[transition-state theory on optB88-vdW//r2SCAN+rVV10] Si(100)-(2×1):Cl with one Cl per dimer atom, PH3 adsorbed, in-plane cell area 1.18 nm² (remark: not checked against measurements): Arrhenius activation energy for molecular desorption (250 °C) = 0.08 eV, log10 of the rate coefficient for molecular desorption in s⁻¹ at 150 °C = 12.3, log10 of the rate coefficient for molecular desorption in s⁻¹ at 250 °C = 12.5, log10 of the rate coefficient for molecular desorption in s⁻¹ at 350 °C = 12.6, log10 of the rate coefficient for molecular desorption in s⁻¹ at 450 °C = 12.7
[rev-vdW-DF2] S adatom on clean NiAl(110), 1.08/nm² coverage (remark: the same calculation in r2SCAN+rVV10 missed its lab check): adsorption energy E_ads (negative = exothermic) = -4.97 eV
[r2SCAN+rVV10] a-SiO2 (4.1 OH/nm²), reaction O-H* + WCl5 → O-WCl4* + HCl at a full inhibitor layer of (dimethylamino)trimethylsilane (bound by SiMe3(NMe2) + H* → SiC3H9* + C2H7N; 2.8 per nm²), in-plane cell area 1.45 nm² (remark: one patch of a glass that a learned potential made; the slab has a lower form): TS bond length of the reacting H–Cl pair = 1.44 angstrom, TS bond length of the reacting W–O pair = 2.03 angstrom, TS bond length of the reacting O–H pair = 1.35 angstrom, TS bond length of the reacting W–Cl pair = 2.63 angstrom
[r2SCAN+rVV10] amorphous Ta2O5 with 4.7 OH per nm², surface O atom (bonded to 2 Ta; 3.0 Å below the surface's top heavy atom; one of 10 alike) (remark: one small patch, and a learned potential made the glass; the surface is metastable, as it has a lower form): shortest O–Ta bond = 1.91 angstrom, longest O–Ta bond length = 1.98 angstrom
[RPBE//rev-vdW-DF2] Cl atom transfer from adsorbed Al(CH3)2Cl2 to the Al-terminated Al3Ti(110) surface, leaving Al(CH3)2Cl* (remark: the saddle is mainly another motion than the bond's breaking): forward barrier E_a,fwd, referenced to the adsorbed reactant = 0.61 eV
[harmonic transition-state theory on r2SCAN+rVV10//rev-vdW-DF2] elementary step W(C6H6)2* + * → W(C6H6)* + C6H6* on tetragonal WSi2(112) with Si termination (remark: the same calculation in rev-vdW-DF2 missed its lab check on barriers; the path may rise further; the barrier may be far too high, as the path may not begin at the reactant's lowest pose; only an estimate, as no saddle converged): log10 of the rate constant of the forward reaction in s⁻¹ at 200 °C = -8.1, log10 of the rate constant of the forward reaction in s⁻¹ at 300 °C = -4.3, log10 of the rate constant of the forward reaction in s⁻¹ at 400 °C = -1.6, 300 °C reverse rate constant per site at unit coverages, log10(k/s⁻¹) = -37.4, log10 of the reactive sticking coefficient at 300 °C = -10.0
[PBEsol] alpha-tungsten, substitutional Ni impurity (remark: this method missed its lab check): defect relaxation volume = -4.0 Å³, biaxial strain coefficient of the formation energy, (110) plane, tensile strain positive = 93 meV/%, slope of defect formation energy vs. axial tensile strain, uniaxial stress in the [100] direction = 36 meV/%
[r2SCAN-D4/SMD//B3LYP-D4] the aqueous cleavage of the Si-Ge bond of SiH(GeH3)(OH)-GeH3 (a cluster model of SiGe) by HF, 3 further explicit waters, etchant at 1 mol/L, associative path (remark: this method missed its lab check; the change with temperature is unreliable; ωB97M-V's barriers for Ge and SiGe are far above those from measured etch rates): log10(k_Eyring/s⁻¹) per bond at 80 °C with 1 mol/L etchant = 1.6
[RPBE//rev-vdW-DF2] the reaction CNH2* → CNH* + H* on N/Ti-terminated TiN(100): forward barrier E_a,fwd, referenced to the adsorbed reactant = 1.02 eV
[r2SCAN+rVV10] H-covered 4H-SiC(000-1) with bilayer steps, apart from the reacting sites, reaction SiCl3CH3(g) → SiCl2CH3* + Cl* (dissociative adsorption; SiCl2CH3 goes to the C atom and Cl to the Si atom) at an atom of a step's edge and a top atom bonded to it (bare Si and bare C), in-plane supercell area 2.62 nm² (remark: this method missed its lab check on barriers): ΔE‡ (from the adsorbed state) = 0.19 eV, transition-state energy relative to the separated reactants = -0.35 eV, reverse reaction barrier = 2.88 eV, energetic span δE, max(E_j − E_i) with state j after state i = 0.19 eV
[ωB97M-V//r2SCAN+rVV10] TiI4 adsorbed on bare anatase TiO2(101), coverage 0.86 per nm², intact (remark: not checked against measurements): adsorption energy E_ads (negative = exothermic) = -1.96 eV
[PBE0-D3(BJ)] gas-phase reaction SnMe3(acac) → SnMe2(acac) + Me, acac: acetylacetonato: Sn-C bond length to the leaving ligand in the reactant = 2.159 angstrom, total Wiberg-Mayer bond index to the leaving ligand = 0.81, inverse compliance constant of the breaking bond = 201 N/m, QTAIM charge of the leaving ligand in the reactant = -0.42 e, vertical bond dissociation energy, electronic energy only = 325 kJ/mol